Calculated properties

## rubidium mercury telluride (Rb2HgTe2) [No. 72]
r2SCAN+rVV10 results
electron effective mass in the lightest direction: 0.71 m0
heaviest principal electron mass: 1.84 m0
electron DOS mass: 1.18 m0
energy separation to the next conduction band at the CBM: 0.90 eV
minimum CB to CB+1 separation ΔE_min around the CBM: 0.70 eV
minimum eigenvalue of the hole effective-mass tensor: 0.97 m0